First-principles data

Q: What does PBEsol give for rutile NbO2 (P42/mnm)?
A: The bulk modulus is 254 GPa.
Experimentally, NbO2 (tetragonal, I41/a) has a bulk modulus of 235.42 GPa (296 K, adiabatic, Hill average from single-crystal constants, ultrasonic pulse).

Task: estimate the PBEsol result for Zn3CaO4 (Amm2, #38).
Answer: bulk modulus 110 GPa